Calculated properties

[RPBE] a single Sn adatom on Cu(110) (remark: the same calculation in r2SCAN+rVV10 missed its lab check on metal adatoms): E_ads (vs. isolated atom, negative = bound) = -3.494 eV